Simulation summary

1. amorphous CaMg (atomic ratio Ca:Mg = 55:45): r2SCAN (remark: a learned potential made the glass) phonon heat capacity Cv(500 K) in the harmonic approximation 0.745 J/g·K, phonon heat capacity Cv(600 K) in the harmonic approximation 0.748 J/g·K
2. amorphous Si94P6 oxide: r2SCAN+rVV10 (remark: a learned potential made the glass) phonon heat capacity Cv(500 K) in the harmonic approximation 0.968 J/g·K, phonon heat capacity Cv(600 K) in the harmonic approximation 1.03 J/g·K
3. amorphous SbTe (atomic ratio Sb:Te = 48:52): r2SCAN+rVV10 (remark: a learned potential made the glass) phonon heat capacity Cv(500 K) in the harmonic approximation 0.198 J/g·K, phonon heat capacity Cv(600 K) in the harmonic approximation 0.199 J/g·K
4. amorphous SiC:H (38 at.% Si, 27 at.% C and 35 at.% H, ρ = 2.136 g/cm³): r2SCAN+rVV10 (remark: a learned potential made the glass; the alloy has partly unmixed) phonon heat capacity Cv(500 K) in the harmonic approximation 1.22 J/g·K, phonon heat capacity Cv(600 K) in the harmonic approximation 1.32 J/g·K
5. amorphous In59Hf24Si17 oxide: r2SCAN+rVV10 (remark: a learned potential made the glass) phonon heat capacity Cv(500 K) in the harmonic approximation 0.418 J/g·K, phonon heat capacity Cv(600 K) in the harmonic approximation 0.433 J/g·K
6. amorphous Si22B11.6Zn2.5O63.9: r2SCAN+rVV10 (remark: a learned potential made the glass) phonon heat capacity Cv(500 K) in the harmonic approximation 0.984 J/g·K, phonon heat capacity Cv(600 K) in the harmonic approximation 1.06 J/g·K
7. amorphous Si22.7Ti8.6Sr3.1O65.6: r2SCAN+rVV10 (remark: a learned potential made the glass) phonon heat capacity Cv(100 K) in the harmonic approximation 0.259 J/g·K, phonon heat capacity Cv(150 K) in the harmonic approximation 0.395 J/g·K, phonon heat capacity Cv(200 K) in the harmonic approximation 0.506 J/g·K, phonon heat capacity Cv(250 K) in the harmonic approximation 0.598 J/g·K, phonon heat capacity Cv(300 K) in the harmonic approximation 0.673 J/g·K, phonon heat capacity Cv(400 K) in the harmonic approximation 0.784 J/g·K
8. amorphous Ta16.6Hf8.1Zr3Nb2.4O69.8: r2SCAN+rVV10 (remark: a learned potential made the glass) phonon heat capacity Cv(100 K) in the harmonic approximation 0.131 J/g·K, phonon heat capacity Cv(150 K) in the harmonic approximation 0.193 J/g·K, phonon heat capacity Cv(200 K) in the harmonic approximation 0.241 J/g·K, phonon heat capacity Cv(250 K) in the harmonic approximation 0.278 J/g·K, phonon heat capacity Cv(300 K) in the harmonic approximation 0.305 J/g·K, phonon heat capacity Cv(400 K) in the harmonic approximation 0.341 J/g·K
9. amorphous GeAsSe (atomic ratio Ge:As:Se = 22:44:34): r2SCAN+rVV10 (remark: a learned potential made the glass) phonon heat capacity Cv(500 K) in the harmonic approximation 0.322 J/g·K, phonon heat capacity Cv(600 K) in the harmonic approximation 0.324 J/g·K
10. amorphous GeAsSe (atomic ratio Ge:As:Se = 31:19:50): r2SCAN+rVV10 (remark: a learned potential made the glass) phonon heat capacity Cv(100 K) in the harmonic approximation 0.222 J/g·K, phonon heat capacity Cv(150 K) in the harmonic approximation 0.268 J/g·K, phonon heat capacity Cv(200 K) in the harmonic approximation 0.290 J/g·K, phonon heat capacity Cv(250 K) in the harmonic approximation 0.302 J/g·K, phonon heat capacity Cv(300 K) in the harmonic approximation 0.310 J/g·K, phonon heat capacity Cv(400 K) in the harmonic approximation 0.317 J/g·K
11. amorphous Hf21.2Al8.6Mg7.4O62.8: r2SCAN+rVV10 (remark: a learned potential made the glass) phonon heat capacity Cv(500 K) in the harmonic approximation 0.420 J/g·K, phonon heat capacity Cv(600 K) in the harmonic approximation 0.436 J/g·K
12. amorphous Si90B10 oxynitride with 90% N: r2SCAN+rVV10 (remark: a learned potential made the glass) phonon heat capacity Cv(100 K) in the harmonic approximation 0.160 J/g·K, phonon heat capacity Cv(150 K) in the harmonic approximation 0.311 J/g·K, phonon heat capacity Cv(200 K) in the harmonic approximation 0.456 J/g·K, phonon heat capacity Cv(250 K) in the harmonic approximation 0.585 J/g·K, phonon heat capacity Cv(300 K) in the harmonic approximation 0.695 J/g·K, phonon heat capacity Cv(400 K) in the harmonic approximation 0.863 J/g·K
13. amorphous Si–Al–Sr–Zr–O–N (13.2 at.% Si, 9.8 at.% Al, 9.8 at.% Sr, 9.8 at.% Zr, 32.2 at.% O and 25.3 at.% N): r2SCAN+rVV10 (remark: a learned potential made the glass) phonon heat capacity Cv(100 K) in the harmonic approximation 0.203 J/g·K, phonon heat capacity Cv(150 K) in the harmonic approximation 0.310 J/g·K, phonon heat capacity Cv(200 K) in the harmonic approximation 0.398 J/g·K, phonon heat capacity Cv(250 K) in the harmonic approximation 0.469 J/g·K, phonon heat capacity Cv(300 K) in the harmonic approximation 0.524 J/g·K, phonon heat capacity Cv(400 K) in the harmonic approximation 0.602 J/g·K
14. amorphous FeYSi (atomic ratio Fe:Y:Si = 61:21:18): r2SCAN (remark: a learned potential made the glass) phonon heat capacity Cv(100 K) in the harmonic approximation 0.245 J/g·K, phonon heat capacity Cv(150 K) in the harmonic approximation 0.323 J/g·K, phonon heat capacity Cv(200 K) in the harmonic approximation 0.363 J/g·K, phonon heat capacity Cv(250 K) in the harmonic approximation 0.385 J/g·K, phonon heat capacity Cv(300 K) in the harmonic approximation 0.399 J/g·K, phonon heat capacity Cv(400 K) in the harmonic approximation 0.413 J/g·K
15. amorphous Si–Mg–O–N (26.3 at.% Si, 14.8 at.% Mg, 41.8 at.% O and 17.1 at.% N): r2SCAN+rVV10 (remark: a learned potential made the glass) phonon heat capacity Cv(500 K) in the harmonic approximation 1.00 J/g·K, phonon heat capacity Cv(600 K) in the harmonic approximation 1.06 J/g·K
16. amorphous Si20.8B9.3Al3.7Li3.3O62.8: r2SCAN+rVV10 (remark: a learned potential made the glass) phonon heat capacity Cv(500 K) in the harmonic approximation 1.06 J/g·K, phonon heat capacity Cv(600 K) in the harmonic approximation 1.13 J/g·K
17. amorphous Al–Si–Ba–O–N (31.8 at.% Al, 7.7 at.% Si, 3.4 at.% Ba, 37.6 at.% O and 19.4 at.% N): r2SCAN+rVV10 (remark: a learned potential made the glass) phonon heat capacity Cv(100 K) in the harmonic approximation 0.206 J/g·K, phonon heat capacity Cv(150 K) in the harmonic approximation 0.345 J/g·K, phonon heat capacity Cv(200 K) in the harmonic approximation 0.470 J/g·K, phonon heat capacity Cv(250 K) in the harmonic approximation 0.574 J/g·K, phonon heat capacity Cv(300 K) in the harmonic approximation 0.657 J/g·K, phonon heat capacity Cv(400 K) in the harmonic approximation 0.776 J/g·K
18. amorphous Ta23.1La7.7O69.2: r2SCAN+rVV10 (remark: a learned potential made the glass) phonon heat capacity Cv(500 K) in the harmonic approximation 0.348 J/g·K, phonon heat capacity Cv(600 K) in the harmonic approximation 0.360 J/g·K
19. amorphous As48Ga17Se35: r2SCAN+rVV10 (remark: a learned potential made the glass; the alloy has partly unmixed) phonon heat capacity Cv(500 K) in the harmonic approximation 0.324 J/g·K, phonon heat capacity Cv(600 K) in the harmonic approximation 0.326 J/g·K
20. amorphous SbSe (atomic ratio Sb:Se = 56:44): r2SCAN+rVV10 (remark: a learned potential made the glass) phonon heat capacity Cv(500 K) in the harmonic approximation 0.240 J/g·K, phonon heat capacity Cv(600 K) in the harmonic approximation 0.240 J/g·K
21. amorphous Hf22.1Al13.5O64.4: r2SCAN+rVV10 (remark: a learned potential made the glass) phonon heat capacity Cv(100 K) in the harmonic approximation 0.128 J/g·K, phonon heat capacity Cv(150 K) in the harmonic approximation 0.198 J/g·K, phonon heat capacity Cv(200 K) in the harmonic approximation 0.256 J/g·K, phonon heat capacity Cv(250 K) in the harmonic approximation 0.302 J/g·K, phonon heat capacity Cv(300 K) in the harmonic approximation 0.336 J/g·K, phonon heat capacity Cv(400 K) in the harmonic approximation 0.382 J/g·K
22. amorphous FeCoB (atomic ratio Fe:Co:B = 70:6:24): r2SCAN (remark: a learned potential made the glass) phonon heat capacity Cv(100 K) in the harmonic approximation 0.226 J/g·K, phonon heat capacity Cv(150 K) in the harmonic approximation 0.330 J/g·K, phonon heat capacity Cv(200 K) in the harmonic approximation 0.395 J/g·K, phonon heat capacity Cv(250 K) in the harmonic approximation 0.437 J/g·K, phonon heat capacity Cv(300 K) in the harmonic approximation 0.465 J/g·K, phonon heat capacity Cv(400 K) in the harmonic approximation 0.498 J/g·K
23. amorphous ZrB (atomic ratio Zr:B = 62:38): r2SCAN (remark: a learned potential made the glass) phonon heat capacity Cv(500 K) in the harmonic approximation 0.380 J/g·K, phonon heat capacity Cv(600 K) in the harmonic approximation 0.389 J/g·K
24. amorphous Si–O–N (34.9 at.% Si, 56 at.% O and 9.1 at.% N): r2SCAN+rVV10 (remark: a learned potential made the glass; the cells have voids) phonon heat capacity Cv(100 K) in the harmonic approximation 0.238 J/g·K, phonon heat capacity Cv(150 K) in the harmonic approximation 0.389 J/g·K, phonon heat capacity Cv(200 K) in the harmonic approximation 0.519 J/g·K, phonon heat capacity Cv(250 K) in the harmonic approximation 0.629 J/g·K, phonon heat capacity Cv(300 K) in the harmonic approximation 0.724 J/g·K, phonon heat capacity Cv(400 K) in the harmonic approximation 0.868 J/g·K